First-principles data

Within r2SCAN, the 4H-SiC–a-In₀.₇B₀.₃O₁.₀₉N₀.₂₇ interface (remark: a learned potential made the glass) is found to have a high-frequency dielectric constant of the insulator of 4.208.